Simulation summary

compound & space group & system & method & remark & result & experiment \\
\hline
Au8Al & I4/mmm, no. 139 & - & vdW-DF2 & - & V/N 20.0 Å³ per atom & - \\
MgScCu4 & F-43m, no. 216 & silver incorporated on the magnesium sublattice (AgMg), dopant: Ag, 12.5% & r²SCAN & - & mean density of states in a window of roughly ±0.4 eV centred on EF 0.487 states/eV per atom & - \\
Ru5Ir & P-62m, no. 189 & - & HSE06 & - & theoretical energy gap 0.00 eV & - \\
LaPt4Zn & F-43m, no. 216 & neutral nitrogen interstitial (N(i)), pure-element reservoirs, 24-atom supercell & r²SCAN & - & defect formation energy 1.75 eV & - \\
IrSiTe (100) surface & P21/c, no. 14 & 17.3 Å thick film & WC & doubtful: it includes the strain energy of another functional's geometry & specific surface energy 0.91 J/m^2 & - \\
HfAl2Ga & F222 & - & MACE-MPA-0 (machine-learned potential) & - & HfGa3–HfAl3 mixing energy (I4/mmm endmembers as reference) 5.241 meV atom⁻¹ & - \\
CrAlF6 (11-20) surface & R-3, no. 148 & 12.4 Å thick film & r²SCAN & - & conduction band minimum below the vacuum level 6.21 eV & - \\
Ca2MgZn4Al3 & P-4m2, no. 115 & neutral zinc vacancy (VZn) (site 1 of 3), 30 atoms per supercell & HSE06 & - & mean density of states in a window of roughly ±0.4 eV centred on EF 0.373 states/eV per atom & - \\
ordered PtS0.25Se0.5Te1.25 & P3m1, no. 156 & neutral platinum vacancy (VPt) (site 2 of 4), 36 atoms per supercell & rVV10 & doubtful: the average over energy may be far from the value at the Fermi level itself, and can even change the other way & mean density of states in a window of roughly ±0.4 eV centred on EF 0.412 states/eV per atom & - \\
Ba3Sr4 (101) surface & I4/mmm, no. 139 & 9.5 Å thick film & vdW-DF3-opt1 & - & mean density of states in a window of roughly ±0.2 eV centred on EF 1.615 states/eV per atom & - \\
BaAu2SnSe2S2 & C2 & - & DD-RSH-CAM & - & theoretical energy gap 2.24 eV & - \\
Hf2Nb2Zn & I4/mmm, no. 139 & - & optPBE-vdW & - & theoretical energy gap 0.00 eV & - \\
Pb2CdSnTe4 & P4mm, no. 99 & bismuth incorporated on the tellurium sublattice (BiTe) (next to 1 Cd, 1 Pb and 4 Sn), 1/16 substitution & HSE06 & - & mean density of states in a window of roughly ±0.4 eV centred on EF 0.162 states/eV per atom & - \\
BiSbS2I2 & Pmn21, no. 31 & two-dimensional crystal, 2L & rev-vdW-DF2 & - & E_vac − E_VBM 5.76 eV & - \\
CaB2GeO6 & R-3 & Bi substituting for Ge, 1 in 4 & r²SCAN+rVV10 & - & total spin moment ms of the cell 1 μB; largest local magnetic moment (spin contribution) 0.173 μB & - \\
HfN & P63/mmc & (10-10) surface, 8.1 Å film & HSE06 & - & E_vac − EF 3.87 eV & HfN (Fm-3m): work function 3.7 eV \\